- CoPt$_2$NiAl$_4$ [#47]: HSE06 (remark: doubtful: it includes the strain energy of another functional's geometry) formation energy -0.90 eV/atom
- LiSmSe₂ [R3̄m, #166]: r2SCAN formation energy -1.80 eV/atom
- BaSrCaSnO [Pmmm], 1 + 1 superlattice: WC (remark: doubtful: it includes the strain energy of another functional's geometry) formation energy -1.52 eV/atom
- Cu$_3$AsSe$_4$ [#215]: r2SCAN formation energy -0.19 eV/atom [measured: Cu3AsSe4 (I-42m): formation enthalpy = -157.2 kJ/mol (298 K, EMF)]
- ZnGaPO [#26]: MACE-MPA-0 (machine-learned potential) formation energy -0.89 eV/atom
- strontium astatide (SrAt$_2$) [#164]: r²SCAN+D3(BJ) formation energy -1.96 eV/atom
- TiTaNbCo [F-43m]: PBEsol formation energy -0.09 eV/atom
- Ca$_2$AuO$_3$ [#12]: r2SCAN formation energy -2.17 eV/atom
- ordered GaAs$_{0.25}$P$_{0.25}$Sb$_{0.5}$ [#12], superlattice with a 1 + 1 repeat: HSE06 (remark: doubtful: it includes the strain energy of another functional's geometry) formation energy 0.01 eV/atom
- VMoB3 [C2/m], 2 + 2 superlattice: SOGGA formation energy -0.70 eV/atom
- Sc$_2$Ru [#123]: PBEsol formation energy -0.37 eV/atom
- Sn2Zn2TeSSe2 [P3m1], 2 + 2 superlattice: r²SCAN+rVV10 formation energy -0.43 eV/atom
- MoFeIr$_2$ [#123]: RPA@r²SCAN formation energy -0.18 eV/atom
- Hf2Ni8AgHg [P-4m2], 1 + 1 superlattice: mBEEF (remark: doubtful: it includes the strain energy of another functional's geometry) formation energy -0.33 eV/atom
- Pd2AgAl [P4/mmm]: SG4 (remark: doubtful: it includes the strain energy of another functional's geometry) formation energy -0.60 eV/atom
- Sr$_2$InSi [#38]: LDA (remark: doubtful: it includes the strain energy of another functional's geometry) formation energy -0.46 eV/atom
- Ag$_2$B [#194]: LDA formation energy 0.70 eV/atom
- ordered HfSi$_{0.5}$Ge$_{0.5}$O$_4$ [#13], superlattice with a 2 + 2 repeat: PBEsol formation energy -3.01 eV/atom
- CeSnO4 [P4/mmm], 1 + 1 superlattice: HSE06 formation energy -2.41 eV/atom
- CaFeRuNi$_3$ [#191], superlattice with a 2 + 2 repeat: r2SCAN formation energy 0.02 eV/atom
- AgGaSeS [#25], superlattice with a 3 + 3 repeat: PBEsol formation energy -0.43 eV/atom
- Ta2WFe [P4/mmm]: PBEsol formation energy -0.11 eV/atom
- molybdenum monoarsenide (MoAs) [#109]: mBEEF (remark: doubtful: it includes the strain energy of another functional's geometry) formation energy -0.23 eV/atom
- TaTiIr$_2$Rh$_2$Zn$_2$ [#115], superlattice with a 2 + 2 repeat: PBEsol formation energy -0.65 eV/atom